First-principles data

According to PBEsol, diffusion of the Si vacancy along the coincidence interface of tetragonal WSi2(110) with Si-terminated 3C-SiC(111) (matched at 4:9 surface cells, rotated by 0.2°, SiC strained by -1.7% and -2.5%) (remark: the same calculation in r2SCAN missed its lab check; an idealized interface) has a migration barrier in the easiest direction minus the bulk's, plus the segregation energy of 0.21 eV.